Calculated properties

When the recoil ejection of RuO from the surface of clean Ru(0001) surface after addition of 11.9 O/nm² (collective kick of the RuO unit (shared ligands in) along the surface normal, outward, 9 Ru–Ru, 2 Ru–O and 2 O–Ru bonds to the surface, Ru at −1.20 Å relative to the highest atom, 0.76 nm² cell, 0 K) is calculated with r2SCAN molecular dynamics (remark: not checked against measurements), the estimated outward translational energy of the desorbed Ru atom after a recoil of 10.65 eV is 0.08 eV, the estimated outward translational energy of the desorbed Ru atom after a recoil of 11.24 eV is 0.38 eV and the estimated outward kinetic energy Ek retained by RuO after ejection by a recoil of 14.36 eV is 3.75 eV.